Simulation summary

crystal	symmetry	case	method	result
LaSc₃Co₄Ge₂Si₂	I4mm, #107	under biaxial strain of -3% in the (001) plane, other dimensions fixed	DFT-r2SCAN	mean distance to the nearest neighbour 2.440 Å; shortest distance from Si to its first shell of neighbours 2.254 Å; longest distance from Si to its first shell of neighbours 2.284 Å
Cr₂NiCu	P4/mmm, #123	at the lattice parameters of Cr₂PtCu	DFT-PBEsol	mean distance to the nearest neighbour 2.548 Å; mean distance from the Ni site to its 12 nearest neighbours 2.619 Å
ZnCl₂	-	2D slab	DFT-PBEsol	mean distance to the nearest neighbour 2.446 Å; height between the outermost atoms 2.724 Å; lattice constant a 3.520 Å; mean distance from the Cl site to its 3 nearest neighbours 2.446 Å
Sn₇SSe₅Te	R3m, #160	at the lattice parameters of Ge₇SSe₅Te	DFT-r2SCAN	mean distance to the nearest neighbour 2.868 Å; mean distance from the Sn site to its first shell of neighbours 2.876 Å
Ti6NbAl5	P2/m	+3% shear strain between [100] and [010]	DFT-r2SCAN	mean distance to the nearest neighbour 2.753 Å; shortest distance from Al to its first shell of neighbours 2.747 Å; longest distance from Al to its first shell of neighbours 3.027 Å
Ba2Pd3	R-3m	on the lattice of Ba2Au3	DFT-r2SCAN	mean distance to the nearest neighbour 3.115 Å; mean distance from the Pd site to its first shell of neighbours 3.059 Å
FeTi₂Si₂	C2/m, #12	under biaxial strain of -3% in the (001) plane, other dimensions fixed	DFT-r2SCAN	mean distance to the nearest neighbour 2.327 Å; shortest distance from Fe to its first shell of neighbours 2.145 Å; longest distance from Fe to its first shell of neighbours 2.282 Å
TiAg₂Al	P4/mmm, #123	at the lattice parameters of TiCu₂Al	DFT-r2SCAN	mean distance to the nearest neighbour 2.576 Å; mean distance from the Ag site to its 13 nearest neighbours 2.726 Å
orthorhombic antiperovskite Sr₃SiO	-	+4.5% shear, axes [010] and [001]	DFT-r2SCAN	mean distance to the nearest neighbour 2.676 Å; shortest distance from Sr to its first shell of neighbours 2.546 Å; longest distance from Sr to its first shell of neighbours 2.585 Å
MgCdC₂N₄	R3̄m, #166	at the lattice parameters of MgZnC₂N₄	DFT-PBEsol	mean distance to the nearest neighbour 1.461 Å; mean distance from the Cd site to its 6 nearest neighbours 2.238 Å
InCuSn8	C222	on the lattice of CuAuSn8	DFT-r2SCAN	mean distance to the nearest neighbour 2.780 Å; mean distance from the In site to its 8 nearest neighbours 3.039 Å
CoTeBr	P3m1, #156	at the lattice parameters of RhTeBr	r2SCAN+rVV10	mean distance to the nearest neighbour 2.549 Å; mean distance from the Co site to its 6 nearest neighbours 2.550 Å